Computed values

Within HSE12s, Cd substituting for Pd in SrPdAs in P63/mmc (1 in 8) is found to have a near-Fermi-level density of states (DOS, window half-width ≈ 0.4 eV) of 0.248 states/eV per atom.
Ag₄Zn in C2/m, #12 was studied in WC, where its near-Fermi-level density of states (DOS, window half-width ≈ 0.4 eV) equals 0.269 states/eV per atom.
Within GGA-PBEsol, quadruple perovskite NaCu₃V₄O₁₂ is found to have a near-Fermi-level density of states (DOS, window half-width ≈ 0.4 eV) of 0.360 states/eV per atom.
A neutral magnesium monovacancy in MgVGaO₄ in Imma, #74 (periodic cell with 28 atoms) was studied in r²SCAN+D3(BJ), where its near-Fermi-level density of states (DOS, window half-width ≈ 0.4 eV) equals 0.201 states/eV per atom, its spin polarization near the Fermi level equals 99.98 %, its net μ_spin per cell equals 6 μB and its maximum atom-resolved spin moment equals 1.209 μB.